Calculated properties

HSE06 hybrid DFT run on diamond cubic Si (space group Fd-3m), Zn on Si's site next to Zn on Si's site, charge 0, spin 1, about D3d symmetry (remark: the ground state is unsure; probably depends on the cell's size) finished: net spin on all the Si atoms = 1.78 electrons, net spin on all the Zn atoms = 0.22 electrons